[r2SCAN+rVV10] niobium, (211) slab: surface energy = 2.8 J/m2 [measured: Nb (Im-3m): mean surface energy = 2.1 J/m² (high temperature, printed temperature unit doubtful)]
[r2SCAN meta-GGA] BiMgO₃ (space group No. 146), (21̄1̄3) slab (remark: may be polar): surface energy = 0.7 J/m2
[DFT (PBEsol)] ZrNb₃C₄ (space group No. 166), (011̄5) slab: surface energy = 2.3 J/m2
[r2SCAN meta-GGA] LaAgF4 (space group P4/mmm), (100) surface: surface energy = 0.5 J/m2
[r2SCAN meta-GGA] Ag₂MgSiS₄ (space group No. 82), (112) slab: surface energy = 0.6 J/m2
[DFT (PBEsol)] Zr₄SiN₂ (space group No. 63), (130) slab: surface energy = 1.7 J/m2
[r2SCAN+rVV10] ordered Cd₀.₅Zn₀.₅Te (space group No. 115), (100) slab: surface energy = 0.4 J/m2
[r2SCAN meta-GGA] In₂AsS (space group No. 123), (110) slab: surface energy = 0.3 J/m2